Simulation summary

Task: estimate the HSE06+SOC result for electrons in potassium nitrate-III.
Answer: maximum PF/τ at 300 K 7.9 ×10¹⁰ W/(m K² s), maximum PF/τ at 600 K 19 ×10¹⁰ W/(m K² s) and maximum PF/τ at 900 K 26 ×10¹⁰ W/(m K² s)

Q: What does r2SCAN+U+SOC give for electrons in SrNiTeO6 [P312]?
A: The maximum PF/τ at 300 K is 13 ×10¹⁰ W/(m K² s), the maximum PF/τ at 600 K is 23 ×10¹⁰ W/(m K² s) and the maximum PF/τ at 900 K is 24 ×10¹⁰ W/(m K² s).

Task: estimate the r2SCAN+SOC result for electrons in orthorhombic silicon diselenide.
Answer: peak τ-scaled power factor σS²/τ at 900 K under the constraint abs(S) ≥ 100 μV K⁻¹ 22 ×10¹⁰ W/(m K² s)

Q: What does HSE06+SOC give for electrons in Y3TaO7 [Cmcm]?
A: The maximum PF/τ at 300 K is 10 ×10¹⁰ W/(m K² s), the maximum PF/τ at 600 K is 18 ×10¹⁰ W/(m K² s) and the maximum PF/τ at 900 K is 21 ×10¹⁰ W/(m K² s).

Task: estimate the r2SCAN+SOC result for electrons in ordered Mg0.5Cd0.5S [P3m1].
Answer: maximum PF/τ at 300 K 1.9 ×10¹⁰ W/(m K² s), maximum PF/τ at 600 K 5.3 ×10¹⁰ W/(m K² s) and maximum PF/τ at 900 K 9.4 ×10¹⁰ W/(m K² s)

Task: estimate the r2SCAN+SOC result for electrons in YAgS2 [P3m1].
Answer: maximum PF/τ at 300 K 20 ×10¹⁰ W/(m K² s), maximum PF/τ at 600 K 60 ×10¹⁰ W/(m K² s) and maximum PF/τ at 900 K 93 ×10¹⁰ W/(m K² s)

Task: estimate the r2SCAN+SOC result for holes in NaSnP [P63mc] (remark: The undoped crystal's own electrons and holes change the coefficient by 10 μV/K or more up to 10¹⁹ per cm³ at 900 K, and the second set's often at heavier doping and lower temperature too. Those values hang on the gap, and on giving electrons and holes the same relaxation time. r2SCAN usually makes a gap too narrow. HSE06 gives these bands a gap of 1.04 eV).
Answer: maximum PF/τ at 300 K 17 ×10¹⁰ W/(m K² s), maximum PF/τ at 600 K 33 ×10¹⁰ W/(m K² s) and maximum PF/τ at 900 K 50 ×10¹⁰ W/(m K² s)

Q: What does r2SCAN+SOC give for holes in InS (indium monosulfide) [R3m]?
A: The maximum PF/τ at 300 K is 6.6 ×10¹⁰ W/(m K² s), the maximum PF/τ at 600 K is 16 ×10¹⁰ W/(m K² s) and the maximum PF/τ at 900 K is 26 ×10¹⁰ W/(m K² s).